DFT results

Al adatom on the Al/Rh-terminated (110) surface of CsCl-type RhAl, ideal cut by DFT (r2SCAN) (remark: not checked against measurements; uses lower magnetic states in which it wasn't relaxed) => effective formation energy at 300 °C relative to the stoichiometric bulk crystal 0.81 eV
aluminum vacancy on the aluminum-terminated (100) face of NiAl in the CsCl structure, ideal cut, lowest-energy termination by RPBE (remark: not checked against measurements; this ideal face wouldn't be stable in equilibrium) => effective formation energy at 300 °C relative to the stoichiometric bulk crystal -0.32 eV
Mo3Si (Pm-3n, #223), Mo interstitial (Mo_i) by DFT (r2SCAN) (remark: not checked against measurements; its lowest form is Mo on Si's site plus Si interstitial) => effective energy of formation of the defect at 300 °C, stoichiometric crystal 7.70 eV
CaSi (Cmcm, #63), Ca interstitial (Ca_i) by DFT (r2SCAN) (remark: not checked against measurements; uses lower magnetic states in which it wasn't relaxed) => effective energy of formation of the defect at 300 °C, stoichiometric crystal 3.86 eV
AlAu (P21/m, #11), Au_Al–V_Al defect complex, cell with β = 92° by DFT (r2SCAN) (remark: this method missed its lab check on diffusion in compounds) => effective energy of formation of the defect at 300 °C, stoichiometric crystal 1.78 eV
SiY (Cmcm, #63), Si interstitial (Si_i) by RPBE (remark: not checked against measurements) => effective energy of formation of the defect at 300 °C, stoichiometric crystal 2.93 eV
adatom of lanthanum on the (112)-oriented surface of ThSi2-type LaSi2 terminated by silicon atoms, ideal cut, lowest-energy termination by RPBE (remark: not checked against measurements; uses lower magnetic states in which it wasn't relaxed; this ideal face wouldn't be stable in equilibrium) => effective formation energy at 300 °C relative to the stoichiometric bulk crystal 2.82 eV
the Pd vacancy on Pd-terminated Fe2P-type Pd2Si(11-20), ideal cut, lowest-energy termination by DFT (r2SCAN) (remark: not checked against measurements; this ideal face wouldn't be stable in equilibrium; the crystal distorts easily, so it may depend on the cell) => effective formation energy at 300 °C relative to the stoichiometric bulk crystal 0.08 eV
the Rh vacancy on Si-terminated MnP-type RhSi(011), ideal cut, lowest-energy termination by DFT (PBEsol) (remark: not checked against measurements) => effective formation energy at 300 °C relative to the stoichiometric bulk crystal 1.47 eV
Ti vacancy on the Si/Ti-terminated (130) surface of C49 TiSi2, ideal cut, lowest-energy termination by RPBE (remark: not checked against measurements; its lowest form is Si vacancy plus Ti vacancy plus Si adatom; uses lower magnetic states in which it wasn't relaxed; this ideal face wouldn't be stable in equilibrium) => effective formation energy at 300 °C relative to the stoichiometric bulk crystal 0.20 eV
PdSi (Pnma, #62), Si_Pd–V_Pd defect complex by DFT (r2SCAN) (remark: this method missed its lab check on diffusion in compounds) => effective energy of formation of the defect at 300 °C, stoichiometric crystal 2.06 eV
Mo5Si3 (I4/mcm, #140), Mo vacancy (VMo) by DFT (r2SCAN) (remark: this method missed its lab check on diffusion in compounds) => effective energy of formation of the defect at 300 °C, stoichiometric crystal 1.12 eV
HfSi2 (Cmcm, #63), Si_Hf–V_Hf defect complex by RPBE (remark: the same calculation in r2SCAN missed its lab check on diffusion in compounds) => effective energy of formation of the defect at 300 °C, stoichiometric crystal 2.01 eV
calcium adatom on the calcium-terminated (100) face of C15-phase Al2Ca, ideal cut, lowest-energy termination by DFT (PBEsol) (remark: not checked against measurements; this ideal face wouldn't be stable in equilibrium) => effective formation energy at 300 °C relative to the stoichiometric bulk crystal 0.60 eV
the Si vacancy on Ru/Si-terminated CsCl-type RuSi(211), ideal cut by DFT (PBEsol) (remark: not checked against measurements; this ideal face wouldn't be stable in equilibrium) => effective formation energy at 300 °C relative to the stoichiometric bulk crystal 1.99 eV
ZrSi (Cmcm), interstitial Zr by DFT (r2SCAN) (remark: not checked against measurements; its lowest form is Zr on Si's site plus Si interstitial) => effective energy of formation of the defect at 300 °C, stoichiometric crystal 8.18 eV, pair binding energy (Zr on Si's site and Si interstitial, energy released on pairing) 1.69 eV
Si vacancy in the terminating Si layer of C40 NbSi2(10-10), top atoms shifted to the lowest form found in the cut's own cell by RPBE (remark: not checked against measurements) => effective formation energy at 300 °C relative to the stoichiometric bulk crystal 0.31 eV
CoSi2 (Fm-3m), Si on Co's site paired with one Co vacancy by DFT (r2SCAN) (remark: this method missed its lab check on diffusion in compounds) => effective energy of formation of the defect at 300 °C, stoichiometric crystal 1.58 eV
Al3Cu2 (P-3m1, #164), Cu interstitial (Cu_i) by DFT (r2SCAN) (remark: not checked against measurements) => effective energy of formation of the defect at 300 °C, stoichiometric crystal 0.41 eV
Zr_ad on Si/Zr-terminated Zr2Si(101) (CuAl2 prototype), ideal cut, lowest-energy termination by DFT (PBEsol) (remark: not checked against measurements; this ideal face wouldn't be stable in equilibrium) => effective formation energy at 300 °C relative to the stoichiometric bulk crystal 0.60 eV
adatom of ruthenium on the (100)-oriented surface of CsCl-type RuAl terminated by aluminum atoms, ideal cut, lowest-energy termination by DFT (r2SCAN) (remark: not checked against measurements; uses lower magnetic states in which it wasn't relaxed) => effective formation energy at 300 °C relative to the stoichiometric bulk crystal 1.84 eV
vacant Ni site on the (111) surface of cubic L12 Ni3Si with mixed Ni/Si termination, ideal cut by RPBE (remark: not checked against measurements; uses lower magnetic states in which it wasn't relaxed) => effective formation energy at 300 °C relative to the stoichiometric bulk crystal 0.75 eV
adatom of lutetium on the Lu-terminated (010) facet of LuSi in the CrB structure, ideal cut, lowest-energy termination by DFT (PBEsol) (remark: not checked against measurements; uses lower magnetic states in which it wasn't relaxed; this ideal face wouldn't be stable in equilibrium) => effective formation energy at 300 °C relative to the stoichiometric bulk crystal 2.50 eV
Si_ad on Hf/Si-terminated Hf2Si(211) (CuAl2 prototype), ideal cut, lowest-energy termination by DFT (PBEsol) (remark: not checked against measurements; this ideal face wouldn't be stable in equilibrium) => effective formation energy at 300 °C relative to the stoichiometric bulk crystal 0.09 eV